Simulation summary

When ZnFeO<sub>2</sub> (space group No. 123) is calculated with MACE-MPA-0 (machine-learned potential) (remark: without LO-TO splitting), the top zone-centre optical mode is 592 cm⁻¹.

When ordered Ga<sub>0.5</sub>Al<sub>0.5</sub>P (space group No. 115) is calculated with PET-MAD-S 1.6 (machine-learned potential) (remark: without LO-TO splitting), the top zone-centre optical mode is 429 cm⁻¹.

When PtCu<sub>3</sub> (space group No. 221) is calculated with r2SCAN meta-GGA (remark: without LO-TO splitting), the top zone-centre optical mode is 232 cm⁻¹.

When Lu<sub>2</sub>ScAl<sub>9</sub> (space group No. 164) is calculated with PET-MAD-S 1.6 (machine-learned potential) (remark: without LO-TO splitting), the top zone-centre optical mode is 302 cm⁻¹.

When a two-dimensional crystal of AgP<sub>2</sub>BiS<sub>6</sub> (cell parameters taken from AgP<sub>2</sub>BiSe<sub>6</sub>) is calculated with DFT (PBE) (remark: without LO-TO splitting), the top zone-centre optical mode is 528 cm⁻¹.

When HfZrGe2O8 (space group Cm) (on the lattice of HfZrTi2O8) is calculated with DFT (PBEsol) (remark: without LO-TO splitting), the top zone-centre optical mode is 813 cm⁻¹.

When BAlP<sub>2</sub> (space group No. 115) (applied [110]–[001] shear of +4.5%) is calculated with PET-OMat-S (machine-learned potential) (remark: without LO-TO splitting), the top zone-centre optical mode is 667 cm⁻¹.

When LaNi2PbSi (space group I4mm) is calculated with PET-OMat-S (machine-learned potential) (remark: without LO-TO splitting), the top zone-centre optical mode is 338 cm⁻¹.